* tetragonal BBi32Sr16Zn16 (space group P4/mmm), without spin polarization: r2SCAN+rVV10 volume 29.0 Å³ per atom